DFT results

Formula & Space group & System & Method & Average nearest-neighbor outward relaxation at the defect site [Å] & Greatest distance moved by any host atom [Å] \\
\hline
hexagonal Mg14YMn & No. 187 & Y_Mg^× center (next to 10 Mg, 1 Mn and 1 Y), 32 atoms/cell & PBEsol & 0.028 & 0.286 \\